{"formula": "Si dangling bond (backed by three O) with added S near the interface of SiO2 on Si0.75Ge0.25(001) strained to Si", "case": "d_int = 3.6 Å (in a-SiO2, from interface #2)", "xc": "HISS", "remark": "one site in one model; the site was built around H, so may be tight; a lower structure may be missing; not checked against measurements", "passivation reaction energy (negative if exothermic) exchanging atoms with orthorhombic S8 (Fermi level at mid-gap of Si0.75Ge0.25) [eV]": -1.36, "passivation reaction energy (negative if exothermic) from H2S, releasing H2 (Fermi level at mid-gap of Si0.75Ge0.25) [eV]": -0.86}